Calculated properties

We ran HISS on Lu on the Hf site in monoclinic hafnium oxide (net magnetization 1 μB (q = 0), 0 μB (q = -1)) (remark: the same atoms are lower as another defect; such values missed their lab check) and found that its vertical emission energy if radiative (electron capture at charge 0) is 4.12 eV.